First-principles data

Calculations on Na3EuTi2Nb2O12 [P1] with r²SCAN yield a cell volume per atom of 11.5 Å3/atom.

Calculations on CaMg5In6 [Immm] with r²SCAN yield a cell volume per atom of 23.6 Å3/atom.

With r2SCAN+rVV10, we obtain for AgLa$_{2}$CsSe$_{4}$ [Cmcm] a cell volume per atom of 31.1 Å3/atom.

With r²SCAN, we obtain for Ag$_{2}$Y$_{2}$La [Cmcm] a cell volume per atom of 27.1 Å3/atom.